Within ωB97M(2)//PBE0-D3(BJ), the gas-phase reaction Ge(iBu)4 → Ge(iBu)3 + iBu is found to have a bond dissociation enthalpy at 298 K of 332.7 kJ/mol. An isolated 2.26 nm thick (110) slab of copper dialuminide (CuAl₂) (space group I4/mcm, #140) (atomic layers: 21, termination: Al on both faces, as-cut spacing to next Al layer: 1.35 Å) was studied in RPBE on rescaled r2SCAN geometries, where its density of states at the Fermi level equals 0.392 states/(eV atom). A substitutional Mg impurity at the Hf site complexed with a substitutional N impurity at the O site in monoclinic hafnia (charge +2, spin 1/2, on the O site with 3 Hf at a mean 2.08 Å, about C1 symmetry, nucleus: N with 2 O at 1.31 to 1.36 Å, 1 Mg at 2.03 Å and 1 Hf at 2.61 Å, part of the defect and with the most spin) was studied in r2SCAN on HSE06 geometries, where its quadrupole coupling eQVzz/h of ¹⁴N equals 4.88 MHz and its net spin on the atom (in its Voronoi cell) equals 0.546 electrons. An O atom (bonded to 2 In and 1 Ga; to 2 In and 2 Ga without the defect; 1.58 Å from the defect) at interstitial H (charge -1; as a hydroxyl; nearest metals Ga at 2.4 Å, In at 2.5 Å, In at 2.6 Å, In at 2.8 Å and Ga at 3.0 Å) in low-density non-crystalline InGaZnO₄ (mass density 4.75 g/cm³) was studied in r2SCAN (remark: such values missed their lab check; a learned potential made the glass; it may ionize in a larger cell; metals trap two of the electrons, and in HSE06 such forms are almost never as stable as charge +1), where its quadrupole coupling C_Q of ¹⁷O equals 4.47 MHz and its field-gradient asymmetry η equals 0.57. an O vacancy in amorphous In-Ga-Zn oxide (In:Ga:Zn = 5:1:6) (mean over samples) was studied in HSE06 + transition-state theory with r2SCAN prefactors (remark: a learned potential made the glass; not checked against measurements), where its log10 of the defect's diffusivity in cm²/s (at 100 °C, Fermi level at the conduction band minimum, with trapping at charge 0) equals -18.1, its log10 of the defect's diffusivity in cm²/s (at 200 °C, Fermi level at the conduction band minimum, with trapping at charge 0) equals -14.6, its log10 of the defect's diffusivity in cm²/s (at 300 °C, Fermi level at the conduction band minimum, with trapping at charge 0) equals -12.3 and its log10 of the defect's diffusivity in cm²/s (at 400 °C, Fermi level at the conduction band minimum, with trapping at charge 0) equals -10.7. An O atom (bonded to 3 Ga; 3.35 Å from the defect) at interstitial H (charge -1; as a hydroxyl; nearest metals Ga at 2.2 Å, Ga at 2.7 Å, Ga at 3.0 Å, Ga at 3.2 Å and Ga at 3.3 Å) in am-Ga₂O₃ was studied in r2SCAN (remark: not checked against measurements; a learned potential made the glass; metals trap two of the electrons, and in HSE06 such forms are almost never as stable as charge +1; includes a lasting rearrangement of the glass; without the cell's charged background, about 0.2 eV higher per unit of positive charge; with the core hole its sign may differ), where its initial-state O 1s binding-energy shift (relative to its element's mean in the defect-free film) equals -0.43 eV and its initial-state O 1s binding-energy shift (relative to the same atom without the defect) equals -0.08 eV. the reaction Co(NO)(g) + e⁻ → Co(g) + NO⁺(g) + 2e⁻ was studied in B2GP-PLYP-D3(BJ)//ωB97X-D3(BJ) (remark: not checked against measurements; the double hybrid and the other functionals disagree; a ground state's spin is unsure; lacks the spin-orbit correction), where its thermochemical threshold energy at 0 K equals 9.83 eV. N at a substitutional site complexed with H at an interstitial site in diamond (carbon) (charge 0, C3v symmetry, local vibrational mode: the highest of 2, mainly a stretch of C-H) was studied in HSE06 at r2SCAN's lattice, where its harmonic wavenumber equals 3402 cm-1. In-substituted wurtzite AlN (8.33% cation-site substitution) (unstressed, disorder represented by a single Al₄₄In₄N₄₈ quasirandom cell) was studied in PBEsol (remark: the same calculation in r2SCAN+rVV10 missed its lab check), where its electromechanical coupling kt² equals 6.7 %. Within scalar-relativistic CCSD(T), a single gas-phase pair of neutral N and Os atoms (most stable electronic state found, E = 0 for the dissociated atoms) (remark: not checked against measurements; lacks spin-orbit coupling, which matters here) is found to have an interaction energy (0.8 Å apart) of 133.0 eV, an interaction energy (0.9 Å apart) of 72.86 eV, an interaction energy (1 Å apart) of 38.78 eV, an interaction energy (1.1 Å apart) of 18.99 eV, an interaction energy (1.2 Å apart) of 7.371 eV and an interaction energy (1.3 Å apart) of 0.490 eV. the reaction (CH3)3CNH2* + O* → (CH3)3CNH* + OH* on Mo(110) was studied in harmonic transition-state theory on optB88-vdW//rev-vdW-DF2 (remark: the same calculation in rev-vdW-DF2 missed its lab check on barriers; a lower minimum lies just before the saddle), where its log10 of the forward rate constant in s⁻¹ (200 °C, per site at unit coverages) equals 3.7, its log10 of the forward rate constant in s⁻¹ (300 °C, per site at unit coverages) equals 5.2 and its log10 of the forward rate constant in s⁻¹ (400 °C, per site at unit coverages) equals 6.3. N on O's site in amorphous In-Ga oxide (In:Ga = 1:2) (at an O site originally bonded to Ga at 1.83 Å, In at 2.06 Å, In at 2.15 Å) was studied in r2SCAN (remark: a learned potential made the glass; not checked against measurements, and a related check on crystals missed; a single hole may be bound too weakly; one site in one model), where its transition level below conduction band (+1/0) equals 0.25 eV, its transition level below conduction band (0/-1) equals 1.20 eV, its transition level above valence band (+1/0) equals 1.58 eV and its transition level above valence band (0/-1) equals 0.63 eV. Within r2SCAN, hcp Ru asymmetric GB, 72°, (13 -9 -4 1)/(-12 5 7 9) is found to have a radius of the largest interstitial hole, to the nearest nucleus of 2.14 Å. Within r2SCAN+rVV10, one Ne atom on freestanding O-doped porous graphene (one C₆ ring removed, O substituting for the 6 rim atoms) (permeation TS) is found to have a distance from the sheet's mid-plane of 0.01 Å, a lateral distance from the defect's centre of 0.00 Å, a Bader charge of Ne of -0.01 e, a shortest distance from the guest Ne to the sheet's O of 2.83 Å, a widening of the opening (mean in-plane move of the nearest atoms away from the guest) of 0.00 Å and a largest displacement of an atom of the sheet of 0.00 Å. Within ωB97M-V//r2SCAN+rVV10, the reaction Cd* + F* + Hhfac(g) → Cd(hfac)* + HF(g) at a top Cd atom (originally bonded to 7 F) on CdF2(111) (1.50 nm² cell) (remark: not checked against measurements) is found to have a reaction energy of the ligand's uptake of -0.09 eV. Within r2SCAN, an O atom (bonded to 1 In and 2 Ga at 1.81 to 2.08 Å) in amorphous oxide with a metal composition of In:Ga:Zn = 2:1:2 (sample 3, generated by quenching, no defect introduced) (remark: such values missed their lab check; a learned potential made the glass) is found to have a quadrupole coupling C_Q of ¹⁷O of 5.23 MHz and a field-gradient asymmetry η of 0.59. Within ωB97M-V/SMD//B3LYP-D4, the silicon nitride wet-etch step in which water, aided by NH₃, cleaves the Si-N bond of the model cluster SiF₃-NHSiH₃ in aqueous solution (associative pathway, 3 additional explicit waters, etchant concentration 1 mol/L) (remark: this method missed its lab check; ωB97M-V's Si-N barriers are far below those from measured etch rates) is found to have a gas-phase electronic part of the Gibbs energy barrier at 25 °C of 19.6 kJ/mol, a continuum solvation part of the Gibbs energy barrier at 25 °C of 29.6 kJ/mol, a zero-point part of the Gibbs energy barrier at 25 °C of -13.6 kJ/mol, a thermal enthalpy part of the Gibbs energy barrier at 25 °C of 0.0 kJ/mol and an entropic (-TΔS) part of the Gibbs energy barrier at 25 °C of -1.9 kJ/mol. gaseous W(NH2)3 (name: triamidotungsten) was studied in r2SCAN-D4//ωB97X-D3(BJ), where its electronic energy of the doublet relative to the quartet equals 0.30 eV. Within r2SCAN+rVV10, a free-standing (100) film of 6 cation layers cut from monoclinic (P21/c) Hf0.5Zr0.5O2 (Hf and Zr in alternate planes, with 1 HF taken up on each face per 27 Å² cell) (remark: not checked against measurements) is found to have a spacing between cation layers 1 and 2 (counted from the surface, mean of both faces) of 2.261 Å, a spacing between cation layers 2 and 3 (counted from the surface, mean of both faces) of 2.795 Å and a spacing between cation layers 3 and 4 (counted from the surface, mean of both faces) of 2.248 Å. the reaction Ti(CH3CH(CH3)O)(NH3)* → Ti(CH3CH(CH3)O)* + NH3* on N/Ti-terminated TiN(100) was studied in r2SCAN+rVV10//rev-vdW-DF2 (remark: this method puts whole depositions too far uphill), where its reaction energy (each species adsorbed separately) equals 0.22 eV. A Ga atom (bonded to 4 O; 2.80 Å from the defect) at interstitial H (charge +1; as a hydroxyl; nearest metals Ga at 2.4 Å, Zn at 2.5 Å, Zn at 2.6 Å, Ga at 2.8 Å and Zn at 3.1 Å) in amorphous GaZnO_x (Ga/Zn = 1/2) was studied in LAK on r2SCAN geometries (remark: such values missed their lab check; a learned potential made the glass), where its quadrupole coupling C_Q of ⁷¹Ga equals -9.0 MHz. Within RPBE//r2SCAN+rVV10, the etch reaction PdCl2(s) + PMe3(g) → PdCl2(PMe3)(g) of PdCl₂ bulk phase (space group Pnnm) (remark: only r2SCAN+rVV10 has a lab check's verdict) is found to have an overall reaction energy per atom removed of -1.12 eV. Within rev-vdW-DF2, the elementary step cyclo[CH(SiI₂)CHCHCHCH]* → C5H5* + SiI₂* on hexagonal MoSi₂(10-11) (Si termination) (remark: the surface itself rearranges) is found to have a Si-C distance in the transition state (breaking bond) of 2.45 Å, a magnitude of the transition state's imaginary frequency (rigid slab) of 196 cm-1, a net Bader charge on the adsorbate in the transition state of -0.74 e and a zero-point correction to the forward barrier of -0.05 eV. Within PBEsol on HSE06 geometries, a C dangling bond (backed by three Si) (charge 0; spin moment 1 μB; 0.9 Å into the 4H-SiC from the interface at the C face (000-1) of 4H-SiC; nearest its centre are C at 0.0 Å, Si at 1.8 Å and Si at 1.8 Å) in a stack of model 3 of SiO₂ on polar 4H-SiC surfaces (remark: atoms' shifts narrowly missed their lab check; one small model of the interface) is found to have an initial-state O 1s binding-energy shift caused by the defect (one atom 3.4 Å from the defect's centre) of -0.06 eV and an initial-state Si 2p binding-energy shift caused by the defect (mean over 2 atoms 3.5 Å from the defect's centre) of 0.01 eV.